[transition-state theory on optB88-vdW//r2SCAN+rVV10] amorphous-like RuO₂ layer on Ru(0001) with 3.8 surface OH per nm² (modelling Ru's native oxide), reaction O-H* + Hf(NMe2)4 → O-Hf(NMe2)3* + HNMe2 (Hf(NMe2)4 = tetrakis(dimethylamido)hafnium) at a full inhibitor layer of bis(dimethylamino)dimethylsilane (bound by SiMe2(NMe2)2 + H* → SiC4H12N* + C2H7N; 1.9 per nm²), less one molecule per cell,, 1.57 nm² supercell, gas pressure 10 Pa (remark: not checked against measurements; from a constrained structure, not a true saddle; its electronic state is in doubt; one patch of a glass that a learned potential made; the products lie above the transition state; with estimated vibrations): log10 of the site-normalized net reaction rate in s⁻¹ at 150 °C, with competing channels neglected = 4.1, log10 of the site-normalized net reaction rate in s⁻¹ at 250 °C, with competing channels neglected = 4.1, log10 of the site-normalized net reaction rate in s⁻¹ at 350 °C, with competing channels neglected = 4.0